Q: What does ωB97M-V/SMD//B3LYP-D4 give for the aqueous cleavage of the Si-N bond of Si(NH2)2(OH)-N(SiH3)2 (a cluster model of silicon nitride) by HF with H3O⁺ (3 further explicit waters, etchant at 1 mol/L, its parts already together, associative path) (remark: this method missed its lab check)?
A: The ΔE(IM3, adduct) relative to separated reactants is -188.6 kJ mol⁻¹, the electronic energy of TS4 (H transfer) relative to the separated reactants is -175.0 kJ mol⁻¹, the electronic energy of the adduct formed as the fourth intermediate, taking the reactants at infinite separation as zero is -174.6 kJ mol⁻¹, the electronic energy of the fifth transition state relative to the separated reactants (2 H transfers) is -142.7 kJ/mol, the electronic energy ΔE of intermediate 5 (adduct) with respect to the free reactants is -197.8 kJ mol⁻¹ and the electronic energy of the sixth transition state relative to the separated reactants (Si-N breaks) is -178.7 kJ/mol.

Q: What does one-shot HSE06 on r2SCAN+rVV10 orbitals and geometries give for an unsupported (110) nanosheet comprising 8 cationic layers of m-ZrO2 (P21/c) (3 HCl(ads) per side per cell, cell area 39 Å²) (remark: not checked against measurements; sensitive to the arrangement of H)?
A: The IP − IP_bare (each from the bulk valence band edge and averaged over both faces) is 2.76 eV.

Task: estimate the RPBE on rescaled r2SCAN geometries result for a freestanding 0.42-nm-thick (110)-oriented thin film of RuAl (Pm-3m) (2 ML thick).
Answer: Fermi-level DOS per atom 0.953 states/(eV atom)

Q: What does r2SCAN+rVV10 give for the reaction [C5H7O2]* + RuO4 → [C5H7O2]O2RuO2* at a full inhibitor layer of acetylacetone (enol) (bound by Hacac + NH2* → C5H7O2* + NH3; 3.4 per nm²) on amorphous Si3N4 with 4.3 NH2 and 4.3 NH per nm² (1.16 nm² cell) (remark: one patch of a glass that a learned potential made; the slab has a lower form)?
A: The smaller reactive C-O separation at the transition state is 2.10 Å and the longer reacting C-O distance at the transition state is 2.16 Å.

Task: estimate the transition-state theory on ωB97M-V//r2SCAN+rVV10 result for the reaction O-H* + Hf(MeCp)2Me(OMe) → O-Hf(MeCp)2(OMe)* + CH4 (Hf(MeCp)2Me(OMe) = methoxo(methyl)bis(methylcyclopentadienyl)hafnium) at a full inhibitor layer of trimethoxy(propyl)silane (bound by Si(nPr)(OMe)3 + H* → SiC5H13O2* + CH4O; 2.8 per nm²) on amorphous SiO2 with 4.1×10¹⁴ OH/cm² (1.45 nm² periodic slab, gas held at 10 Pa) (remark: not checked against measurements; a structure isn't fully relaxed; from a constrained structure, not a true saddle; one patch of a glass that a learned potential made; the slab has a lower form; with estimated vibrations).
Answer: log10 of the forward rate constant from the adsorbed state (s⁻¹) at 250 °C -25.7

Task: estimate the HSE06 hybrid DFT result for a Mg interstitial defect in GaN (remark: a further charge may be stable; a lower state may be missing; this method missed its lab check).
Answer: highest thermodynamically stable charge state 2 e and lower end of the stable charge-state range 0.00 e

Task: estimate the r2SCAN+rVV10 result for wurtzite AlN alloyed with La at 16.7% of the cation sites ((0001) layer biaxially strained by +1%, one Al40La8N48 quasirandom cell, no configurational averaging) (remark: not checked against measurements).
Answer: c-axis longitudinal acoustic velocity with piezoelectric stiffening 8.66 km/s

Task: estimate the r2SCAN meta-GGA result for the C–H complex (C_i–H_i) in Si (most stable configuration of each charge state).
Answer: lowest eigenvalue of the elastic dipole tensor in charge state -1, with the Fermi level at the VBM (positive for lattice expansion) -5.6 eV, intermediate principal value of the elastic dipole tensor (positive = expansive) for charge state -1, Fermi level at the VBM 2.8 eV and highest principal component of the elastic dipole tensor, P_max (charge state -1, Fermi level at the valence band maximum, positive for expansion of the host) 14.0 eV

Q: What does GGA-PBEsol give for substitutional Fe on the Al site in sapphire (Al2O3) (net charge: +2, number of unpaired electrons: 3)?
A: The on-site force constant of Fe along the softest direction is 31.0 eV/Å², the intermediate principal on-site spring constant k_mid of iron is 34.4 eV/Å² and the on-site force constant of Fe along the stiffest direction is 34.4 eV/Å².

Task: estimate the HSE06 on r2SCAN geometries result for an O atom (bonded to 2 Ga and 1 Zn at 1.86 to 1.98 Å) in amorphous Ga-Zn-O with Ga:Zn = 1:1 (defect-free, melt-quenched sample 1) (remark: such values missed their lab check; a learned potential made the glass).
Answer: electric quadrupole coupling constant C_Q of the O-17 nucleus 5.30 MHz

Task: estimate the r2SCAN+rVV10 result for a C atom (in C9H17HfN2O3; bonded to 2 H, N and O) of the adsorbed product of the step O-Hf(C5H5)(NMe2)2* + O3 → O-Hf(C5H5)(NMe2)(NMeCH2-OOOH)* (earlier: HfCp(NMe2)3 binds at O-H and loses NMe2 as HNMe2) on hydroxylated (-111) surface of monoclinic HfO2 with 2.3 terminal and 2.3 bridging OH groups per nm² (0.76 nm⁻² coverage) (remark: the product may have lower forms).
Answer: min. C-H bond distance 1.09 Å, max. C-H bond distance 1.10 Å, C–N bond length 1.46 Å, C–O bond length 1.46 Å and vertical distance above the highest heavy atom of the adsorbate-free surface 1.6 Å

Q: What does B2GP-PLYP-D3(BJ)//ωB97X-D3(BJ) give for the gas-phase dissociative ionization e⁻ + GaF3(py) → GaF3⁺ + pyridine + 2 e⁻ (py: pyridine) (remark: not checked against measurements)?
A: The minimum energy thermochemically required for the reaction at 0 K is 15.85 eV.

Task: estimate the PBEsol on rescaled r2SCAN geometries result for an excess fluorine atom in a-Ta4N5 (in one cell, at the highest saddle of the easiest endless path, with nearby atoms Ta 2.18, Ta 2.21, N 2.29, N 2.42, N 2.43 Å away, without zero-point energy) (remark: not checked against measurements; a most stable site has a host atom moved to another place, and a lower one may have been missed; for H in metallic glasses such barriers are mostly above the measured ones; a learned potential made the glass).
Answer: Ea for diffusion 3.32 eV

Q: What does PBE0-D3(BJ) give for the gas-phase reaction Hf(NMe2)3(OiPr) → HfH(NMe2)3 + Me2CO (remark: not checked against measurements)?
A: The ΔH(298 K) of reaction is 218.2 kJ mol⁻¹ and the molar reaction entropy Δ_rS_m at 298 K and 1 bar is 166 J/(mol K).

Task: estimate the r2SCAN meta-GGA result for the V_O+H complex in a-InGaO with In:Ga = 1:5 (H bound to Ga/In at 1.61/1.97 Å, q = +1, no O closer to H than the one at 2.54 Å) (remark: a learned potential made the glass; this method's wavenumbers just missed their lab check).
Answer: highest harmonic vibrational frequency of H 1799 cm^-1 and Bader atomic charge of H -0.46 e

Task: estimate the HSE06 on r2SCAN geometries result for an In atom (bonded to 5 O; 2.78 Å from the defect) at interstitial H (charge -1; as a hydroxyl; nearest metals Zn at 2.5 Å, Zn at 2.5 Å, Zn at 2.6 Å, Ga at 2.7 Å and In at 2.8 Å) in a-In–Ga–Zn–O with cation ratio In:Ga:Zn = 1:1:2 (remark: such values missed their lab check, which had only other elements; a learned potential made the glass; metals trap two of the electrons, and in HSE06 such forms are almost never as stable as charge +1; includes a lasting rearrangement of the glass).
Answer: ¹¹⁵In quadrupolar coupling constant C_Q 262 MHz